DFT results

transition-state theory on optB88-vdW//r²SCAN+rVV10 (no better than guessing on published processes) run on uncovered Ru(0001) compared with a SiOCH surrogate, methylated amorphous SiO2 carrying 2.8 Si-bound CH3 and 1.4 OH per nm², initial uptake of bis(ethylcyclopentadienyl)ruthenium after the inhibitor diethyl sulfide (100 Pa; a layer with a one-molecule gap in each cell wherever it stays), precursor pressure of 10 Pa (remark: r2SCAN+rVV10 missed its lab check on sticking probabilities; first steps on ideal surfaces, not a film's selectivity; one patch of a glass that a learned potential made; the slab may have a lower form; this approach missed its lab check on selectivity; uptake on Ru(0001) is rough; uptake on SiOCH may be too high) finished: log10[uptake rate on Ru(0001) / uptake rate on SiOCH] at 250 °C = 13.4, log10[uptake rate on Ru(0001) / uptake rate on SiOCH] at 350 °C = 10.4